DFT results

We ran MACE-MPA-0 (machine-learned potential) on Ge2HfTiO6 in P4/mmm and found that its lowest optical phonon at the zone centre (negative if imaginary) is -251.5 cm⁻¹.
When the gallium aluminum nitride GaAlN2 in Cm (under biaxial strain of +2.4% in the (001) plane, other dimensions fixed) is calculated with HSE06@PBE, the theoretical smallest direct gap is 3.616 eV.
We ran PET-OMat-S (machine-learned potential) on W3NbGeSi7 in Cm and found that its formation energy is -0.32 eV per atom.
We ran PET-OMat-S (machine-learned potential) on hafnium zirconate in P-4m2 (pressurized to 6 GPa) and found that its volume is 11.0 Å³ per atom.
When the titanium molybdenum nitride TiMoN2 in P-6m2 is calculated with DFT-r2SCAN, the formation energy is -1.12 eV per atom.
When a sheet of InAl2GaSe6 (+3.6% biaxial strain in its plane) is calculated with PBE+D3(BJ), the hole mass (harmonic mean over directions) is 0.626 m_e.
When V2SrP4O14 in P-1 (-1.5% uniaxial strain parallel to [010]) is calculated with DFT-PBEsol, the longest distance from V to its first shell of neighbours is 2.092 Å and the mean transverse strain is 0.895 %.
When BiAgPCl in Pm (pressurized to 1.5 GPa) is calculated with LAK, the density of states within about 0.2 eV of the Fermi level is 0.195 states/eV per atom.
In the lab, Ga0.75Al0.25As (alloy, F-43m) shows a band gap of 1.81 eV (film, 300 K, direct, reflectivity). When the gallium aluminum arsenide Ga3AlAs4 in Cm (+0.5% isotropic strain within the (001) plane) is calculated with GLLB-SC, the theoretical band gap is 1.30 eV.
As measured, unstrained WO3 (P21/c) has an electron mass of 0.9 m_e (298 K, approximate value). When tungstia in Pbca (+2% uniaxial strain parallel to [001]) is calculated with LAK (remark: doubtful), the mean electron effective mass is 0.41 electron masses.
When unstrained NaNO3 (R-3c) is measured, the density is 2.257 g/cm³ (trigonal). When unstrained NaNO3 (soda niter (calcite type), R-3c) is measured, a = 5.07, c = 16.829 Å (298 K, X-ray diffraction). When nitratine (nitrate of soda) (-1% uniaxial strain parallel to [11-20]) is calculated with DFT-r2SCAN, the lattice constant a is 5.070 Å, the lattice constant c is 16.30 Å, the density is 2.350 g/cm³, the mean distance to the nearest neighbour is 1.478 Å, the shortest distance from Na to its first shell of neighbours is 2.358 Å and the longest distance from Na to its first shell of neighbours is 2.365 Å.
When the silver aluminum vanadium oxide Ag4AlVO6 in F222 (+2% uniaxial strain parallel to [010]) is calculated with DFT-PBE, the theoretical smallest direct gap is 0.185 eV.